Compound & Space group & Theory & Result \\
\hline
AlBNP & P$\bar{6}$m2 & PET-MAD-S 1.6+D3(BJ) (machine-learned potential) & elastic constant C$_{44}$ 6.08 GPa; Poisson's ratio (Hill) 0.252 \\
HfSi$_{5}$N$_{8}$ & R$\bar{3}$m & SevenNet-l3i5+D3(BJ) (machine-learned potential) & elastic constant C$_{44}$ 171.2 GPa; Poisson's ratio (Hill) 0.250; aggregate compressional wave velocity V$_{P}$ 9.803 km/s; polycrystalline transverse sound velocity 5.657 km/s; Debye temperature from elastic wave velocities 896.5 K \\